With derived from r2SCAN and from the RPA on formation and cohesion (on r2SCAN's orbitals), we obtain for Y2Hf2N3 (yttrium hafnium nitride) (space group #12) an abs(ΔE_f(RPA) − ΔE_f(DFT)) of 0.09 eV/atom.